DFT results

Q: What does vdW-DF2 give for TlSe-type In₀.₅Ga₀.₅Te (I4/mcm)?
A: The calculated gap between filled and empty levels is 0.037 eV.

Q: What does PBEsol give for Se substituting for Br (site 1 of 2) in Li2BrI (Cm) (1 in 12)?
A: The substitution energy is 2.89 eV.

Task: estimate the r2SCAN result for the ordered In₀.₂Ga₀.₂Al₀.₆P(112̄0) surface (R3m) (5.9 Å thick film).
Answer: surface energy 0.97 J/m2

Task: estimate the PBEsol result for the YbFe₂(101̄0) surface (P6₃/mmc) (4.3 Å thick film).
Answer: largest spin moment on one atom 2.479 μB

Task: estimate the LDA result for a (110) surface slab of RhPdZnGa (about 8 Å thick, with tin in place of the outermost gallium).
Answer: calculated band gap 0.00 eV

Task: estimate the HSEsol result for the CuIn₄(001) surface (P4/nbm) (5.8 Å thick film).
Answer: density of states within about 0.2 eV of the Fermi level 0.378 states/eV per atom

Task: estimate the PBEsol result for the SrCaGe(100) surface (P4/nmm) (7.3 Å thick film).
Answer: surface energy 0.71 J/m2

Task: estimate the SevenNet-l3i5 (machine-learned potential) result for AcLaTl2Te3Se (Pm).
Answer: bulk modulus 24 GPa

Task: estimate the r2SCAN+rVV10 result for gallium at the mercury position in ordered Cd₀.₇₅Hg₀.₂₅Se (Pmn2₁) (1 out of 4) (remark: doubtful: it includes the strain energy of another functional's geometry).
Answer: substitution energy -0.11 eV

Task: estimate the HSE06 result for a neutral vacant tantalum site in TaW₄N₅ (P6̄m2) (40-atom supercell, referenced to the pure elements) (remark: doubtful: it includes the strain energy of another functional's geometry).
Answer: formation energy 0.48 eV

Q: What does PBEsol give for the Fe₄Co₃(100) surface (I4/mmm) (7.0 Å thick film)?
A: The net magnetic moment is 2.33 μB/atom.

Task: estimate the r2SCAN result for the La₄N₂O(112̄0) surface (R3̄m) (7.2 Å thick film).
Answer: surface energy 0.93 J/m2

Task: estimate the r2SCAN+SOC result for a neutral Pd-on-Al antisite in BaPdZnAl (R3m) (32-atom cell).
Answer: density of states within about 0.4 eV of the Fermi level 0.623 states/eV per atom

Task: estimate the HISS result for the ordered PtGe₀.₅Si₀.₅(100) surface (Pmc2₁) (9.1 Å thick film) (remark: doubtful: it includes the strain energy of another functional's geometry).
Answer: surface energy 1.51 J/m2

Task: estimate the HISS result for the (010) surface of WMoGeSi3 (Cmcm) (11.9 Å film).
Answer: density of states within about 0.2 eV of the Fermi level 0.159 states/eV per atom

Q: What does HSE06 give for the ordered Ge₀.₄Si₀.₆(001) surface (C2/c) (H-terminated 15.5 Å slab)?
A: The ionization energy is 4.98 eV.